Simulation summary

[r2SCAN meta-GGA] Rh4Cu2B3 (rhodium copper boride) (Amm2): ε1 at 633 nm = 0.16, imaginary part of the dielectric constant at a wavelength of 633 nm = 20
[r2SCAN meta-GGA] Nb3PtN (Cmcm): ε1 at 633 nm = 0.64, imaginary part of the dielectric constant at a wavelength of 633 nm = 31
[r2SCAN meta-GGA] BaScPt2Ga2 (P-3m1): ε1 at 633 nm = -1.6, imaginary part of the dielectric constant at a wavelength of 633 nm = 12
[r2SCAN meta-GGA] intermetallic Y2IrPd (P4/mmm): ε1 at 633 nm = -5.4, imaginary part of the dielectric constant at a wavelength of 633 nm = 9.1
[r2SCAN meta-GGA] intermetallic HfNiPd2 (P4/mmm): ε1 at 633 nm = 28, imaginary part of the dielectric constant at a wavelength of 633 nm = 49
[r2SCAN meta-GGA] Ca2Mg (P4/mmm): ε1 at 633 nm = -7.1, imaginary part of the dielectric constant at a wavelength of 633 nm = 4.4
[r2SCAN meta-GGA] Sc4Ni2Zn5 (P2/m): ε1 at 633 nm = -7.5, imaginary part of the dielectric constant at a wavelength of 633 nm = 14
[r2SCAN meta-GGA] intermetallic Pd2InBi (P4/mmm): ε1 at 633 nm = -0.97, imaginary part of the dielectric constant at a wavelength of 633 nm = 26
[r2SCAN meta-GGA] Au8Zn2Al3 (Cmmm): ε1 at 633 nm = -23, imaginary part of the dielectric constant at a wavelength of 633 nm = 14
[r2SCAN meta-GGA] Ti3NbMn (C2/m): ε1 at 633 nm = 3.0, imaginary part of the dielectric constant at a wavelength of 633 nm = 29
[r2SCAN meta-GGA] intermetallic Y6NiZn5 (Cmmm): ε1 at 633 nm = 2.6, imaginary part of the dielectric constant at a wavelength of 633 nm = 15
[r2SCAN meta-GGA] intermetallic Cu3Ag (Pmmm): ε1 at 633 nm = -11, imaginary part of the dielectric constant at a wavelength of 633 nm = 6.4